First-principles data

LDA run on ordered Ba0.25Sr0.5Ca0.25S (Cmmm) finished: atomic volume = 25.9 Å3/atom
PBEsol run on MgLaCuAu (R3m) finished: calculated energy gap = 0.00 eV
OFR2 run on TiNbVW (F-43m), under 1.5 GPa finished: electronic DOS in a window of about ±0.2 eV centered on the Fermi energy = 1.650 states/eV per atom, average electron speed at the Fermi level = 3.797 10⁵ m/s
r²SCAN+rVV10 run on Pt3Cu (P63/mmc) finished: atomic volume = 14.4 Å3/atom
r²SCAN+D3(BJ) run on AgAuS2 (C2/m), +2% uniaxial strain along [100] finished: maximum first-shell bond length around silver = 2.439 angstrom, strain averaged over the two transverse directions = -0.467 %
optB88-vdW run on ordered Si0.5Ge0.5BiSe3 (P31m) finished: highest phonon frequency at q = 0 for the cell used in the calculation = 418.3 cm-1, mixing energy relative to SiBiSe3 and GeBiSe3 in the P-31m structure = -0.300 meV atom⁻¹
HSE06 run on ordered Hf0.5Ti0.5Si2C3 (Cm) finished: average electron effective mass = 0.35 m₀
MVS run on SrBaO4 (C2/m) finished: hole effective mass mh* harmonically averaged over directions = 2.922 m₀
HSE06 run on AgO (P42/mmc) finished: electronic DOS in a window of about ±0.2 eV centered on the Fermi energy = 0.294 states/eV per atom, average electron speed at the Fermi level = 4.835 10⁵ m/s
r2SCAN run on ordered LiGaSe1.5Te0.5 (C2) finished: lowest optical-branch frequency at the BZ center (negative for an imaginary mode) = 67.50 cm-1
PBEsol run on MgSeO4 (I-4), biaxially strained by +1.5% in the (001) plane finished: lowest optical-branch frequency at the BZ center (negative for an imaginary mode) = 93.65 cm-1, ε∞ (isotropic average) = 2.190, long-wavelength refractive index n∞ averaged over polarisation directions = 1.480, Δn (ne − no) = 0.001
PBEsol run on KAg2PSe4 (I-42m) (remark: doubtful: the gap is so narrow that the bands may be inverted) finished: hole effective mass mh* harmonically averaged over directions = 0.456 m₀
vdW-DF2 run on CuIn2AsS2 (I-4m2) finished: atomic volume = 26.6 Å3/atom
LAK run on YAg2Al (P63/mmc) finished: calculated energy gap = 0.00 eV
Stillinger-Weber (force field) run on Zn3S2Te (I-4m2), biaxially strained by +2.4% in the (001) plane finished: atomic volume = 23.2 Å3/atom
r2SCAN run on ordered Mg0.25Cd0.25Zn0.5Se (R3m) finished: calculated minimum direct energy gap = 1.516 eV